Formula  Symmetry  System  Method  Remark  Result
LiAlSe2 (lithium aluminum selenide)  P-4m2, No. 115  -  GGA-PBEsol  -  average volume per atom 23 A^3/atom
Br3I2LiTl4  C2/m, No. 12  -  PET-MAD-S 1.6 (machine-learned potential)  -  bulk modulus 13 GPa
As3PSc4  Cmmm, No. 65  +1.5% [010] uniaxial strain  r²SCAN-L  -  density of states N(E) averaged over approximately EF ± 0.2 eV 0.112 states/eV per atom
A15 PdV3  Pm-3n, No. 223  -  r²SCAN  -  bulk modulus 213 GPa
MoNi2  C2/c, No. 15  -  r²SCAN+rVV10  without LO-TO splitting  ω_max(Γ) 276 cm-1
AgGaGeO4  I-4  -  HSE06  -  computed smallest direct gap 3.322 eV
LiAlSiSe4  I-4  -  AM05  doubtful  mh* (harmonic average over directions) 0.608 m0
AlPtTi  P63/mmc, No. 194  +2.4% [11-20] uniaxial strain  EAM (force field)  -  strain energy Es 3.025 meV atom⁻¹; uniaxial tensile stress (negative in compression) 2.557 GPa
Ruddlesden-Popper Ba2SnO4  I4/mmm  -  SOGGA11-X  -  computed smallest direct gap 6.840 eV
SrAu2ZnGa  I-4m2  -  GGA-PBEsol  without LO-TO splitting  ω_max(Γ) 167 cm-1
Al3As3InSb  P3m1, No. 156  biaxial ε∥ = -3%, (10-10) plane  HSE06  without LO-TO splitting  ω_max(Γ) 395 cm-1
AlSb (aluminum antimonide)  F-43m, No. 216  -3.6% biaxial (001) strain at constant perpendicular cell length  GGA-PBEsol  -  minimum optical phonon frequency ω_min at the Γ point (imaginary modes negative) 336.4 cm-1